We ran PBEsol on the coincidence interface of Al(111) with Al2-terminated α-Al2O3(0001) (periodic interface cell with 3:1 surface cells, 30° between the lattices, Al<sub>2</sub>O<sub>3</sub> strain 2.8% × 2.8%) (remark: not checked against measurements; an idealized interface; the interface's composition is only metastable) and found that its work of cleaving inside the Al, leaving its interfacial layer attached is 1.80 J/m².
We ran PBEsol on the coincidence interface of Al(111) with Ti(0001) (13:12 coincidence cell, rotation angle 16.1°, Ti strained by 0.2% and 0.2%) (remark: not checked against measurements; an idealized interface; a lower structure may exist; the misfit has moved into the conductor) and found that its work of cleaving inside the Al, leaving its interfacial layer attached is 2.08 J/m².